Computed values

TaWN2(11-20) surface (P-6m2, No. 187), thickness t = 5.8 Å
functional: rev-vdW-DF2
remark: doubtful: it includes the strain energy of another functional's geometry
surface energy γ: 2.63 J/m^2